{"compound": "C22H32N8O10PtS4", "space_group": "P-1", "method": "r²SCAN+rVV10", "E_f [eV per atom]": -0.34}
{"compound": "Mg2Ga", "space_group": "Pnma", "method": "r2SCAN meta-GGA", "E_f [eV per atom]": -0.14, "lab value": "Mg2Ga (P-62c): formation enthalpy -27.2 kJ/mol (derived from measured fusion and liquid mixing enthalpies, fusion and mixing calorimetry)"}